Crystal; Space group; System; Method; Remark; Result
cubic Ti2MoAl; Fm-3m, no. 225; neutral Mo_Ti, supercell size: 32 atoms; PBEsol; -; "average nearest-neighbor outward relaxation at the defect site -0.028 Å; largest displacement of a host atom 0.040 Å"
trigonal Mo2SeTe3; P-3m1, no. 164; neutral O_i, supercell size: 36 atoms; rev-vdW-DF2; -; largest displacement of a host atom 0.125 Å
rhombohedral Sr2OS; R-3m, no. 166; (11-20) surface, 5.9 Å thick film; PBEsol; -; "mean NN distance 2.561 Å; separation of the film's two opposite outermost atomic planes 4.494 Å; shortest nearest-neighbor distance 2.374 Å"
rhombohedral MgCdTi2O6; R3, no. 146; -; MACE-MPA-0 (machine-learned potential); -; "Voigt–Reuss–Hill shear modulus 57.13 GPa; aggregate Young's modulus Y (VRH) 151.1 GPa; maximum phonon frequency at Γ (simulation cell) 780.3 cm⁻¹; energy of mixing ΔE_mix (reference states: CdTiO3 and MgTiO3, both in space group R3c) 7.896 meV atom⁻¹; Voigt-Reuss-Hill Poisson ratio ν_VRH 0.323; longitudinal acoustic velocity (polycrystalline average) 6.710 km s⁻¹"
trigonal Pd2HgTe3; P-3m1, no. 164; -; r2SCAN; -; N(E) within ~0.4 eV of E_F 0.267 states/eV per atom
CdI2-type FeBr2; -; Ag_Fe, 25% Ag substitution; r²SCAN+rVV10; -; "N(E) within ~0.4 eV of E_F 0.624 states/eV per atom; spin polarisation of the electronic states near the Fermi level -86.70 %; net μ_spin per cell 13.01 μB; maximum spin magnetic moment on a single atom 3.723 μB"
monoclinic Ga3AsP2; Cc, no. 9; -; PBEsol; -; E_form -0.4 eV atom⁻¹
orthorhombic TiNiS2; Imm2, no. 44; (010) surface, 11.2 Å thick film; PBEsol; -; work function φ 5.1 eV
orthorhombic Be6P2BiAs; Fmm2, no. 42; -; PBE; -; bulk modulus B_0 79 GPa
Cu3Se2; P-421m; (100) surface, 6.2 Å film; PBEsol; -; N(E) within ~0.2 eV of E_F 0.718 states/eV per atom
tetragonal SnGeTe2; P4/mmm, no. 123; (110) surface, 9.2 Å thick film; HSE06; doubtful: the step to a band edge, which was taken from another method's bands, may not hold here; theoretical electronic band gap 0.3 eV
trigonal GaAlN2; P3m1, no. 156; neutral Ga_i, supercell size: 36 atoms; PBE; doubtful; "net μ_spin per cell 0.482 μB; maximum spin magnetic moment on a single atom 0.089 μB"
trigonal BiSbI6; P312, no. 149; free-standing 2D crystal, 2-layer stack; PBE+D3(BJ); -; theoretical lowest direct bandgap 2.144 eV
cubic Ca6SiGeN2; Fm-3m, no. 225; -; LAK; -; "N(E) within ~0.4 eV of E_F 0.654 states/eV per atom; energy of mixing ΔE_mix (reference states: Ca3GeN and Ca3SiN, both in space group Pm-3m) 0.193 meV atom⁻¹"
L12 Ni3Mn; Pm-3m; (111) surface, 6.1 Å film; PBEsol; -; net spin moment 1.3 μB per atom
trigonal ScGaN2; P3m1, no. 156; -; PBEsol; -; ε(0) 12
Zn2SiO4-II; -; Ga_Si, 1 of 4 replaced; PBEsol; -; "length of lattice vector a 7.049 Å; unit cell dimension c 6.550 Å; mean distance between the dopant and its 4 nearest neighbours 1.839 Å; ΔV/V (per-atom volumes) 2.189 %"
Mn3SeTe2; P-3m1; neutral Te-on-Se antisite, 24-atom cell, from the pure elements; LDA; doubtful: it includes the strain energy of another functional's geometry; energy of formation 0.7 eV
LiAuCuIn; F-43m; (110) surface, 8.8 Å film; PBE+D3; -; theoretical electronic band gap 0.0 eV
rhombohedral AuAg; R-3m, no. 166; (11-20) surface, 5.8 Å thick film; PBEsol; doubtful: it includes the strain energy of another functional's geometry; surface energy σ 1.2 J/m2
hexagonal HfWN2; P-6m2, no. 187; neutral V_N, supercell size: 36 atoms; PBE; -; "average nearest-neighbor outward relaxation at the defect site -0.044 Å; largest displacement of a host atom 0.097 Å"
PtS2; Pa-3; (111) surface, 10.1 Å film; LDA; -; E_vac − E_CBM 6.1 eV
L12 Fe3Ni; -; (111) surface, 6.0 Å thick film; PET-OMat-S (machine-learned potential); -; surface energy σ 2.2 J/m2
orthorhombic Si2N2O; Cmc2_1, no. 36; (010) surface, 11.1 Å thick film; PBEsol; -; E_vac − E_CBM 3.6 eV